Computed values

With r2SCAN, we obtain for monoclinic AgSiTeO6 in C2/c, monoclinic a mean electron mass of 4.50 m_e.
Calculations on triclinic Rb2AgAsS4 in P-1, triclinic with r²SCAN+rVV10 yield a mean electron mass of 0.66 m_e.
Calculations on orthorhombic GeSe2 in Fdd2, orthorhombic with r²SCAN+rVV10 yield a mean electron mass of 1.60 m_e.
With r2SCAN, we obtain for trigonal ordered Cd0.5Zn0.5O in P3m1, trigonal a mean electron mass of 0.14 m_e.
Calculations on monoclinic RbTl2PaTe4 (rubidium thallium protactinium telluride) in P2/m, monoclinic with r²SCAN+rVV10 yield a mean electron mass of 6.40 m_e.
With r²SCAN+rVV10, we obtain for tetragonal Rb3Hg2Cl7 (rubidium mercury chloride) in I4/mmm, tetragonal a mean electron mass of 0.44 m_e.
Calculations on FeN in F-43m with r2SCAN yield a mean electron mass of 0.97 m_e.
With r²SCAN+rVV10, we obtain for monoclinic RbMgAsS3 in P21/m, monoclinic a mean electron mass of 0.46 m_e.
Calculations on monoclinic La2BiRhO6 (lanthanum bismuth rhodium oxide) in P21/c, monoclinic with r2SCAN yield a mean electron mass of 0.80 m_e.
Calculations on tetragonal NaBeAsO4 in I-4, tetragonal with r2SCAN yield a mean electron mass of 0.54 m_e.
Calculations on rhombohedral AgVI3 (silver vanadium iodide) in R-3, rhombohedral with r²SCAN+U+rVV10 yield a mean electron mass of 1.80 m_e.
Calculations on NaAlTe2 in I4/mcm with r²SCAN+rVV10 yield a mean electron mass of 0.32 m_e.
Calculations on Ag3TeF7 in Cmc21 with r2SCAN yield a mean electron mass of 1.70 m_e.
With r²SCAN+U, we obtain for triclinic K2MoCl4F2 in P-1, triclinic a mean electron mass of 7.00 m_e.
Calculations on orthorhombic LaGaOSe2 in Pca21, orthorhombic with r2SCAN yield a mean electron mass of 1.50 m_e.
With r²SCAN+U, we obtain for tetragonal Ba3MnTa4O15 (barium manganese tantalum oxide) in P4/mbm, tetragonal a mean electron mass of 0.63 m_e.
With r²SCAN+rVV10, we obtain for monoclinic C11H11NO4 in P21, monoclinic a mean electron mass of 3.10 m_e.
Calculations on monoclinic Ca2LuRuO6 (calcium lutetium ruthenium oxide) in P21/c, monoclinic with r2SCAN yield a mean electron mass of 1.10 m_e.
Calculations on monoclinic CrP2O7 in P21/c, monoclinic with r²SCAN+U yield a mean electron mass of 1.80 m_e.
Calculations on trigonal AgGaP2Se6 in P-31c, trigonal with r²SCAN+rVV10 yield a mean electron mass of 0.24 m_e.
With r²SCAN+rVV10, we obtain for tetragonal Ag6TaVS8 (silver tantalum vanadium sulfide) in P-4m2, tetragonal a mean electron mass of 4.90 m_e.
Calculations on triclinic MgVP2O7 in P-1, triclinic with r²SCAN+U yield a mean electron mass of 0.64 m_e.
With r²SCAN+U, we obtain for monoclinic Li2MnFe(BO3)2 in Cc, monoclinic a mean electron mass of 0.80 m_e.
With r²SCAN+U, we obtain for rhombohedral CaNi(CO3)2 in R-3, rhombohedral a mean electron mass of 5.00 m_e.
Calculations on monoclinic Na2PrErTe4 (sodium praseodymium erbium telluride) in P2/m, monoclinic with r²SCAN+rVV10 yield a mean electron mass of 0.47 m_e.
Calculations on LiSrP3O9 in P-1 with r2SCAN yield a mean electron mass of 0.54 m_e.
With r²SCAN+rVV10, we obtain for monoclinic Ba2SnS4 (barium tin sulfide) in P21/m, monoclinic a mean electron mass of 0.61 m_e.
With r2SCAN, we obtain for orthorhombic KCu2VSe4 (potassium copper vanadium selenide) in Ama2, orthorhombic a mean electron mass of 4.00 m_e.
Calculations on tungsten bronze K2LaNb5O15 with r2SCAN yield a mean electron mass of 1.10 m_e.
With r²SCAN+rVV10, we obtain for trigonal Rb2GdYSe4 (rubidium gadolinium yttrium selenide) in P-3m1, trigonal a mean electron mass of 0.66 m_e.
With r²SCAN+rVV10, we obtain for Rb2TeSe4 in C2/m a mean electron mass of 0.54 m_e.
Calculations on SrPb2UO8 in Cmmm with r2SCAN yield a mean electron mass of 0.78 m_e.